DFT results

RPBE gives B2 TiOs(110) surface (remark: on (110), with the saddle 0.02 eV below the gas) a DFT-RPBE O2 dissociation barrier starting from the gas-phase molecule of 0.00 eV.